Simulation summary

With DFT-PBEsol, we obtain for kagome iron monogermanide a density of states within about 0.2 eV of the Fermi level of 0.790 states/eV per atom, a spin polarisation near the Fermi level of -56.06 % and a largest spin moment on one atom of 1.346 μB. Experiment gives FeGe (P6/mmm) an ordered moment of 1.7 μB (hexagonal, for Fe, neutron diffraction).